First-principles data

GeSi2 (C2/m), (001) surface, H-capped slab of thickness 3.8 Å by PBE -> surface energy referenced to the bulk and molecular H2 0.173 J/m2